First-principles data

a-AlHfTiOx (Al:Hf:Ti = 42:42:16) by r2SCAN with HSE06's shift (remark: a learned potential made the glass) → theoretical optical band gap (Tauc) 4.47 eV, n at 633 nm 1.984